formula	space group	method	conduction-band effective mass [m0]
Ge3Se2Te	P3m1	MVS	0.17